In<sub>2</sub>AlAs<sub>3</sub> [P2<sub>1</sub>], neutral As self-interstitial (As<sub>i</sub>), 48-atom supercell, referenced to the pure elements; GGA-PBEsol (remark: doubtful); formation energy 2.72 eV
SrLa<sub>5</sub>In<sub>6</sub> [Immm], neutral La-on-In antisite (La<sub>In</sub>) (next to 6 In, 6 La and 2 Sr), 24-atom supercell, referenced to the pure elements; HSE06 hybrid DFT (remark: doubtful: it includes the strain energy of another functional's geometry); formation energy 1.50 eV
BaNi<sub>2</sub>Sn<sub>2</sub>O<sub>7</sub> [I4/mmm], neutral Sn-site vacancy (V<sub>Sn</sub>), 24-atom supercell, referenced to the pure elements; GGA-PBEsol (remark: not the ground state); formation energy 4.59 eV
Zr<sub>2</sub>Nb<sub>5</sub>C<sub>3</sub> [R-3m], neutral Zr-site vacancy (V<sub>Zr</sub>), 40-atom supercell, referenced to the pure elements; SG4 (remark: doubtful: it includes the strain energy of another functional's geometry); formation energy 2.91 eV
AuCu<sub>5</sub>Zn<sub>2</sub> [Pbam], neutral Zn-site vacancy (V<sub>Zn</sub>), 32-atom supercell, referenced to the pure elements; r2SCAN meta-GGA; formation energy 1.22 eV
MgLa<sub>3</sub>Al<sub>2</sub> [P-3m1], neutral La-site vacancy (V<sub>La</sub>) (next to 4 Al and 4 Mg), 48-atom supercell, referenced to the pure elements; r2SCAN meta-GGA; formation energy 1.32 eV
Au3Ag2In [Pmmn], neutral In-on-Ag antisite, 24-atom cell, from the pure elements; HSE06 hybrid DFT (remark: doubtful: it includes the strain energy of another functional's geometry); formation energy 0.14 eV
PtCu<sub>3</sub>Al [R3m], neutral Pt-on-Al antisite (Pt<sub>Al</sub>), 35-atom supercell, referenced to the pure elements; GGA-PBEsol (remark: doubtful); formation energy -1.54 eV
V3Cr2Al2 [R-3m], neutral Cr vacancy, 28-atom cell, from the pure elements; rVV10 (remark: doubtful: it includes the strain energy of another functional's geometry); formation energy 1.78 eV
NbPt<sub>5</sub>Cu<sub>2</sub> [C2/m], neutral Pt-on-Cu antisite (Pt<sub>Cu</sub>), 32-atom supercell, referenced to the pure elements; MACE-MPA-0 (machine-learned potential); formation energy 0.39 eV
PdCuAl<sub>2</sub> [P4/mmm], neutral Cu-on-Pd antisite (Cu<sub>Pd</sub>), 32-atom supercell, referenced to the pure elements; GGA-PBEsol; formation energy 1.50 eV
TiPt4S4Se6 [P3m1], neutral Ti interstitial, 45-atom cell, from the pure elements; SCAN+rVV10 (remark: doubtful: it includes the strain energy of another functional's geometry); formation energy -1.41 eV